Simulation summary

crystal	symmetry	system	theory	remark	result
TaRh2Al	-	(110) film, approx. thickness 10 Å, Ga instead of the outermost Al	r2SCAN	-	average DOS within approximately ±0.2 eV of the Fermi level 0.673 states/eV per atom
Ti4Nb3 (001)	I4/mmm, #139	11.1 Å thick film	r2SCAN	-	average DOS within approximately ±0.2 eV of the Fermi level 1.633 states/eV per atom
RhSn2 (101)	I4/mcm, #140	8.5 Å thick film	PBEsol	doubtful	average DOS within approximately ±0.2 eV of the Fermi level 0.562 states/eV per atom
UHg2 (10-10)	P6/mmm, #191	4.4 Å thick film	HSE06	-	average DOS within approximately ±0.2 eV of the Fermi level 0.561 states/eV per atom; spin polarization around the Fermi energy -13.53 %; max. atomic spin moment m_s 3.169 μB
InGaTe	-	(11-20) film, about 8 Å thick	optB88-vdW	-	average DOS within approximately ±0.2 eV of the Fermi level 0.264 states/eV per atom
Nb4VRu (101)	P4/mmm, #123	9.0 Å thick film	PBEsol	-	average DOS within approximately ±0.2 eV of the Fermi level 0.924 states/eV per atom
SrIrNiSb2 (100)	P4/nmm, #129	6.8 Å thick film	HISS	-	average DOS within approximately ±0.2 eV of the Fermi level 0.538 states/eV per atom
Fe4Pt5Ni (110)	P4/mmm, #123	7.6 Å thick film	HSE06	-	average DOS within approximately ±0.2 eV of the Fermi level 0.322 states/eV per atom; spin polarization around the Fermi energy -29.30 %
MgSc2Ir	P4/mmm	(110) surface, 8.8 Å film	PBEsol	-	average DOS within approximately ±0.2 eV of the Fermi level 0.780 states/eV per atom
Co2PdSi2 (100)	P4/mbm, #127	13.2 Å thick film	PBEsol	-	average DOS within approximately ±0.2 eV of the Fermi level 0.668 states/eV per atom
Ir6Zn5Ge (010)	Cmmm, #65	19.1 Å thick film	HSEsol	-	average DOS within approximately ±0.2 eV of the Fermi level 0.244 states/eV per atom
WRu2Ga (110)	P4/mmm, #123	4.2 Å thick film	HSE06	-	average DOS within approximately ±0.2 eV of the Fermi level 0.599 states/eV per atom
YbHgSn	P6_3mc, #186	-	PBEsol	doubtful	average DOS within approximately ±0.2 eV of the Fermi level 1.143 states/eV per atom
Co5Te6 (10-11)	R-3, #148	5.4 Å thick film	LDA	-	average DOS within approximately ±0.2 eV of the Fermi level 1.034 states/eV per atom
InAuAs2 (010)	C2/m, #12	5.5 Å thick film	r2SCAN	doubtful	average DOS within approximately ±0.2 eV of the Fermi level 0.302 states/eV per atom
TiNb2Ru3	P-3m1	-	HSE12	-	average DOS within approximately ±0.2 eV of the Fermi level 0.620 states/eV per atom